MnFeCo3Ni3 (space group Cccm), biaxial ε∥ = -2%, (001) plane by MACE-MPA-0 (machine-learned potential) → mean atomic volume 11 Å^3/atom
Ba3N (space group Cmme) by HSEsol+SOC → mean atomic volume 42 Å^3/atom
Zr8Cu2FeNi (space group P422), +1.8% shear deformation between [001] and [110] by HSE06 hybrid DFT → theoretical band gap 0.0 eV
ScO2 (space group C2/m), +1.2% biaxial strain in the (001) plane by BLYP → electron band mass 1.59 mₑ
Ta3Mo4 (space group R3m) by EAM (force field) (remark: without LO-TO splitting) → ω_max(Γ) 227 cm^-1
Au2NiSn (space group P4/nmm) by DFT (PBEsol) → mean atomic volume 16 Å^3/atom
MnPt3Ni4 (space group P4/mmm), biaxial ε∥ = -0.5%, (001) plane by DFT (PBEsol) (remark: not the ground state) → total magnetic moment per atom 0.8 μB per atom
Ba4Se3 (space group R-3m) by PET-OMat-S (machine-learned potential) (remark: without LO-TO splitting) → ω_max(Γ) 135 cm^-1
Ta3Nb2CN4 (space group P3m1) by RPA@r²SCAN → enthalpy of formation -1.1 eV/atom
Mg3TaAu4 (space group P4/mmm) by r2SCAN meta-GGA → DOS within ~0.2 eV of EF 0.367 states/eV per atom, G_VRH 46.34 GPa, Young's modulus (Voigt–Reuss–Hill average) 122.3 GPa, elastic stiffness constant C11 158.3 GPa, elastic stiffness constant C12 89.57 GPa, elastic stiffness constant C13 97.26 GPa
La2Al3LuO9 (space group P3m1) by r2SCAN meta-GGA → enthalpy of formation -3.0 eV/atom
ZrPdAuTl (space group F-43m) by HSE06 hybrid DFT → enthalpy of formation -0.5 eV/atom